Calculated properties

When Ba$_2$HfPbO$_6$ (I4/m, no. 87) is calculated with GGA-PBEsol, the average volume per atom is 14.9 Å³ per atom.
We ran PW91 on a 2D slab of Pt$_3$SSe$_2$Te$_3$ (remark: doubtful) and found that its mean density of states in a window of roughly ±0.2 eV centred on E$_F$ is 0.249 states/eV per atom.